Computed values

crystal & symmetry & method & result \\
\hline
K₂FrH₃ & P3̄m1, trigonal & r2SCAN+rVV10 & average Bader volume of Fr 43.0 Å³; average Bader volume of K 24.4 Å³; average Bader volume of H 20.4 Å³ \\
TiTeSe & P21/m & r2SCAN+rVV10 & average Bader volume of Ti 10.2 Å³; average Bader volume of Te 35.1 Å³; average Bader volume of Se 30.1 Å³ \\
C12H14CuN4O5 & C2 & r2SCAN+rVV10 & average Bader volume of Cu 10.4 Å³; average Bader volume of C 9.4 Å³; average Bader volume of O 15.9 Å³; average Bader volume of N 14.5 Å³; average Bader volume of H 4.6 Å³ \\
Nb2Sb2S7 & Imm2 & r2SCAN+rVV10 & average Bader volume of Nb 12.7 Å³; average Bader volume of Sb 27.2 Å³; average Bader volume of S 24.3 Å³ \\
ordered SnSe₀.₅S₀.₅ & P2₁/m, monoclinic & r2SCAN+rVV10 & average Bader volume of Sn 23.5 Å³; average Bader volume of Se 29.7 Å³; average Bader volume of S 26.9 Å³ \\
OsBiCaO₆ & P3̄1c, trigonal & r²SCAN & average Bader volume of Ca 12.4 Å³; average Bader volume of Bi 16.6 Å³; average Bader volume of Os 9.7 Å³; average Bader volume of O 14.4 Å³ \\
ZnHg₂F₈ & P1̄, triclinic & r2SCAN+rVV10 & average Bader volume of Hg 15.4 Å³; average Bader volume of Zn 8.2 Å³; average Bader volume of F 13.2 Å³ \\
MoTi₃Bi₆O₁₈ & P1, triclinic & r²SCAN & average Bader volume of Bi 17.9 Å³; average Bader volume of Ti 7.2 Å³; average Bader volume of Mo 8.6 Å³; average Bader volume of O 12.8 Å³ \\
Sr₂BaAs₆ & Cmmm, orthorhombic & r2SCAN+rVV10 & average Bader volume of Ba 27.8 Å³; average Bader volume of Sr 19.9 Å³; average Bader volume of As 29.3 Å³ \\
AlK₃As₂ & P1̄, triclinic & r2SCAN+rVV10 & average Bader volume of K 24.1 Å³; average Bader volume of Al 10.2 Å³; average Bader volume of As 51.4 Å³ \\
Au₄Er & I4/m, tetragonal & r²SCAN & average Bader volume of Er 13.7 Å³; average Bader volume of Au 20.0 Å³ \\
Sc₂Gd₂BaO₇ & P4₂/mnm, tetragonal & r²SCAN & average Bader volume of Ba 22.6 Å³; average Bader volume of Gd 14.9 Å³; average Bader volume of Sc 8.1 Å³; average Bader volume of O 14.0 Å³ \\
PdNiZr₂ & Amm2, orthorhombic & r²SCAN & average Bader volume of Zr 14.7 Å³; average Bader volume of Ni 19.4 Å³; average Bader volume of Pd 22.7 Å³ \\
Nb₂PSe₁₀ & P2₁2₁2, orthorhombic & r2SCAN+rVV10 & average Bader volume of Nb 13.4 Å³; average Bader volume of P 14.7 Å³; average Bader volume of Se 30.1 Å³ \\
Ir₅Ru₂Cr & Fmm2, orthorhombic & r²SCAN & average Bader volume of Cr 8.9 Å³; average Bader volume of Ru 12.9 Å³; average Bader volume of Ir 15.2 Å³ \\
Na4LiReO6 & C2/m & r²SCAN & average Bader volume of Na 7.7 Å³; average Bader volume of Li 3.5 Å³; average Bader volume of Re 8.6 Å³; average Bader volume of O 15.5 Å³ \\